First-principles data

## WMo [Cmmm]
LDA results
N(E) within ~0.2 eV of EF: 0.539 states/eV per atom
Fermi velocity averaged over the Fermi surface: 8.129 10⁵ m/s

## CdSiN2 [P-6m2, hexagonal]
LDA results
ΔHf: 0.58 eV atom⁻¹

## PZT 50/50 [P4mm, tetragonal], biaxially strained by +0.8% in the (001) plane
GGA-PBEsol results
a-axis lattice constant: 4.026 Å
cell parameter along the c axis: 8.315 Å
mass per unit volume: 8.002 g/cm^3
average nearest-neighbour interatomic distance: 2.073 Å
shortest O–neighbor distance in the first coordination shell: 1.779 Å
longest O bond length in the first coordination shell: 2.059 Å

## SnSiO4 [I-4, tetragonal]
MACE-MPA-0 (machine-learned potential) results
volume: 18.6 A^3/atom